Simulation summary

* PbNbO3 (space group I4/m): SevenNet-l3i5 (machine-learned potential) (remark: doubtful: it relaxed to a cell whose proportions differ from the given one's by over 8%) enthalpy of formation -1.89 eV atom⁻¹
* Tl2AuCuO2 (space group C2/m): r²SCAN enthalpy of formation -0.45 eV atom⁻¹